Calculated properties

Fe2Ni (space group Fm-3m) by r2SCAN → average volume per atom 13.7 Å³ per atom
ScTeCl, 2D form, uniaxial ε = -1% along the shortest lattice translation by r2SCAN → unit-cell parameter a 4.434 Å, mean distance to the closest neighbouring atom 2.453 Å, geometric thickness (center to center of the outermost atoms) 5.932 Å, shortest Sc–X distance (X in the first shell) 2.264 Å, longest Sc bond length in the first coordination shell 2.264 Å, in-plane lateral strain 0.732 %